Calculated properties

## AuNi3Sn4 (space group P2/m)
DFT (PBEsol) results
average bond length from Ni to its 8 closest atoms: 2.605 angstrom